Simulation summary

With DFT (PBE), we obtain for BaCaZr2O6 (Imm2) a wavenumber of the lowest-lying optical phonon at the Brillouin zone centre (negative if imaginary) of -62.23 cm⁻¹, a ⟨ε_∞⟩ of 4.761 and a n_avg (long-wavelength limit, mean over directions) of 2.182.

Calculations on K2TaNbO6 (P4/mmm, no. 123) ((110) plane strained biaxially by +1%, remaining dimensions unchanged) with PET-MAD-S 1.6 (machine-learned potential) yield a wavenumber of the lowest-lying optical phonon at the Brillouin zone centre (negative if imaginary) of -213.2 cm⁻¹.

Calculations on AgAsBr4 (C2/m, no. 12) with PBE+D3(BJ) yield a wavenumber of the lowest-lying optical phonon at the Brillouin zone centre (negative if imaginary) of -59.07 cm⁻¹.

Calculations on LiIn3 (Pm-3m, no. 221) with DFT (PBEsol) yield a wavenumber of the lowest-lying optical phonon at the Brillouin zone centre (negative if imaginary) of 63.50 cm⁻¹.

With DFT (PBE), we obtain for B4PAs2Sb (Pmm2, no. 25) a wavenumber of the lowest-lying optical phonon at the Brillouin zone centre (negative if imaginary) of 136.0 cm⁻¹.

Calculations on TaNbHf3Mn (R3m, no. 160) with MACE-MPA-0 (machine-learned potential) yield a wavenumber of the lowest-lying optical phonon at the Brillouin zone centre (negative if imaginary) of -42.63 cm⁻¹.

With PET-OMAD-S (machine-learned potential), we obtain for ZnAlPS (R3m, no. 160) a wavenumber of the lowest-lying optical phonon at the Brillouin zone centre (negative if imaginary) of 85.70 cm⁻¹.

With vdW-DF-cx, we obtain for cubic Laves phase HfZn2 a wavenumber of the lowest-lying optical phonon at the Brillouin zone centre (negative if imaginary) of 99.91 cm⁻¹.

Calculations on InBSb2 (P3m1, no. 156) with DFT (PBEsol) yield a wavenumber of the lowest-lying optical phonon at the Brillouin zone centre (negative if imaginary) of 25.67 cm⁻¹.

With DFT (PBEsol), we obtain for thorium titanate (C2/c, no. 15) (ε_[010] = -1%, uniaxial) a wavenumber of the lowest-lying optical phonon at the Brillouin zone centre (negative if imaginary) of 84.07 cm⁻¹, a ⟨ε_∞⟩ of 5.780 and a n_avg (long-wavelength limit, mean over directions) of 2.404.

Calculations on Pd3Ni3GeSi2 (Pm, no. 6) with PET-OMat-S (machine-learned potential) yield a wavenumber of the lowest-lying optical phonon at the Brillouin zone centre (negative if imaginary) of 88.69 cm⁻¹.

Calculations on a 2D sheet of ScSbSeTe2 (ε_biax = +4% in plane) with DFT-LDA yield a wavenumber of the lowest-lying optical phonon at the Brillouin zone centre (negative if imaginary) of 52.02 cm⁻¹.

Calculations on ZrN (P63/mmc) (-1% uniaxial strain along [0001]) with r2SCAN meta-GGA yield a wavenumber of the lowest-lying optical phonon at the Brillouin zone centre (negative if imaginary) of 132.1 cm⁻¹.

Calculations on Ru5Pt (P-6m2) with DFT (PBE) yield a wavenumber of the lowest-lying optical phonon at the Brillouin zone centre (negative if imaginary) of 68.87 cm⁻¹.

With GFN1-xTB (tight binding), we obtain for GeSi5 (Imm2, no. 44) (at p = 8 GPa) a wavenumber of the lowest-lying optical phonon at the Brillouin zone centre (negative if imaginary) of 83.60 cm⁻¹.

Calculations on La2PbHfO6 (R-3, no. 148) with r2SCAN+rVV10 yield a wavenumber of the lowest-lying optical phonon at the Brillouin zone centre (negative if imaginary) of 71.83 cm⁻¹.